bilayer of GaSe-type Ga2SSe (S-Ga-Ga-Se from the bottom) on HfS2 sliding from AbC AbbA to AbC BccB stacking, site order bottom to top, uppercase = anion, coherently strained layers by r²SCAN+rVV10 (remark: not checked against measurements) → lattice constant a 3.646 angstrom, HfS<sub>2</sub> layer strain (biaxial) 0.52 %, biaxial strain of the GaSe-type Ga2SSe (S-Ga-Ga-Se from the bottom) layer -0.50 %, magnitude of the electrostatic potential step across a lone GaSe-type Ga2SSe layer on this lattice 0.215 V, change in the electrostatic potential discontinuity, top-side minus bottom-side vacuum -7.5 mV, switchable 2D polarization (half the absolute change in out-of-plane dipole moment per unit area) 0.033 pC/m